{"formula": "Na3H2I", "sg": "Immm", "case": "(100) surface, 8.6 Å film", "xc": "HISS", "electron affinity (EA) [eV]": 1.00}
{"formula": "RbK3Na2As2", "sg": "P3m1, #156", "case": "(11-20) surface, 5.3 Å thick film", "xc": "HLE16", "electron affinity (EA) [eV]": 1.74}
{"formula": "Cu2SnCl6", "sg": "R3, #146", "case": "freestanding sheet, 4-layer", "xc": "HSE06+D3", "remark": "doubtful", "electron affinity (EA) [eV]": 4.60}
{"formula": "CsVS3", "case": "(100) film, about 10 Å thick (on the ordered crystal's own axes), with Se for the outermost S", "xc": "DFT-PBEsol", "electron affinity (EA) [eV]": 4.07}
{"formula": "Ba2InO3F", "sg": "P4/nmm", "case": "(100) surface, 8.3 Å film", "xc": "hybrid DFT (HSE06)", "electron affinity (EA) [eV]": 2.16}
{"formula": "Ge2SnF8", "case": "neutral tin-on-germanium antisite defect (SnGe) in a sheet, 33-atom simulation cell", "xc": "DFT (LDA)", "remark": "doubtful", "electron affinity (EA) [eV]": 3.74}
{"formula": "TaMoReSe6", "sg": "Cm, #8", "case": "freestanding sheet, 3-layer", "xc": "BEEF-vdW", "electron affinity (EA) [eV]": 4.48}
{"formula": "ZrTeS4", "case": "niobium dopant on a tellurium site (NbTe) in a sheet, 1 in every 6 substituted", "xc": "DFT (r2SCAN)", "electron affinity (EA) [eV]": 5.16}
{"formula": "HgZn4SeTe4", "sg": "R3m", "case": "(11-20) surface, 4.3 Å film", "xc": "DFT (r2SCAN)", "electron affinity (EA) [eV]": 3.25}
{"formula": "RbHS", "sg": "P21/m", "case": "(010) surface, 5.0 Å film", "xc": "hybrid DFT (HSE06)", "electron affinity (EA) [eV]": 1.46}
{"formula": "BaTa2O6", "sg": "C2/m, #12", "case": "(010) surface, 7.8 Å thick film", "xc": "DFT (LDA)", "electron affinity (EA) [eV]": 2.62}
{"formula": "LiO2Cl", "sg": "P42/ncm, #138", "case": "freestanding sheet, 3-layer", "xc": "r²SCAN+D3(BJ)", "electron affinity (EA) [eV]": 2.02}
{"formula": "KIrS2", "case": "(11-20)-oriented film, slab thickness of about 11 Å, indexed in the ordered cell, K atoms nearest the surface replaced with Rb", "xc": "optPBE-vdW", "electron affinity (EA) [eV]": 2.77}
{"formula": "MnOF2", "sg": "P21/c", "case": "(010) surface, 4.9 Å film", "xc": "DFT-PBEsol", "electron affinity (EA) [eV]": 5.60}
{"formula": "CsScCdCl6", "sg": "P312, #149", "case": "(11-20) surface, 6.7 Å thick film", "xc": "DFT (LDA)", "electron affinity (EA) [eV]": 4.15}
{"formula": "TlAlPo2", "sg": "I4/mcm", "case": "(101) surface, 8.1 Å film", "xc": "mTASK", "electron affinity (EA) [eV]": 2.60}
{"formula": "Re2SSeTe2", "case": "freestanding sheet", "xc": "MVS", "electron affinity (EA) [eV]": 4.25}
{"formula": "ordered W0.5Mo0.5O3", "sg": "Pm, #6", "case": "freestanding sheet, 1 monolayer", "xc": "DFT-PBEsol", "remark": "doubtful", "electron affinity (EA) [eV]": 7.54}
{"formula": "KLiPdCl6", "sg": "P312, #149", "case": "(11-20) surface, 9.4 Å thick film", "xc": "DFT-PBEsol", "electron affinity (EA) [eV]": 6.67}
{"formula": "ordered Ga0.5Al0.5Cl2", "sg": "P21/c, #14", "case": "(001) surface, 14.1 Å thick film", "xc": "HSE12", "electron affinity (EA) [eV]": 2.21}
{"formula": "CdHg2ZnS4", "sg": "P3m1", "case": "(11-20) surface, 10.1 Å film", "xc": "r²SCAN+rVV10", "electron affinity (EA) [eV]": 4.56}
{"formula": "HNiOCl", "sg": "P63mc, #186", "case": "(11-20) surface, 6.6 Å thick film", "xc": "DFT-PBEsol", "electron affinity (EA) [eV]": 5.55}
{"formula": "HgGa2Po4", "sg": "I-42m, #121", "case": "(101) surface, 16.5 Å thick film", "xc": "DFT-PBEsol", "electron affinity (EA) [eV]": 4.29}
{"formula": "alpha-Mg2C3", "case": "(100) surface, 7.9 Å thick film", "xc": "TASK", "electron affinity (EA) [eV]": 2.63}
{"formula": "Bi2Sb4Se3Te6", "sg": "Cm, #8", "case": "freestanding sheet, 2-layer", "xc": "PBEsol+D3(BJ)", "remark": "doubtful", "electron affinity (EA) [eV]": 4.43}
{"formula": "Mg3S2Se", "sg": "Immm", "case": "(010) surface, 13.2 Å film", "xc": "r²SCAN+D4", "electron affinity (EA) [eV]": 2.61}
{"formula": "CdClI", "case": "freestanding sheet", "xc": "DFT-PBEsol", "electron affinity (EA) [eV]": 3.51}
{"formula": "CaZnAs", "sg": "C2/m", "case": "(010) surface, 10.5 Å film", "xc": "HSE12s", "electron affinity (EA) [eV]": 2.77}
{"formula": "CsRbLa2O4", "sg": "P-6m2, #187", "case": "(11-20) surface, 7.4 Å thick film", "xc": "DFT (LDA)", "electron affinity (EA) [eV]": 1.18}
{"formula": "half-Heusler LuPtSb", "case": "(110) surface, 6.8 Å thick film", "xc": "HISS", "electron affinity (EA) [eV]": 3.83}
{"formula": "Al2GaB3N6", "sg": "P31m, #157", "case": "(10-10) surface, 12.8 Å thick film", "xc": "DFT-PBEsol", "electron affinity (EA) [eV]": 2.48}
{"formula": "Fr2TaOCl5", "sg": "I4mm, #107", "case": "(100) surface, 10.6 Å thick film", "xc": "r²SCAN+D3(BJ)-ATM", "electron affinity (EA) [eV]": 3.90}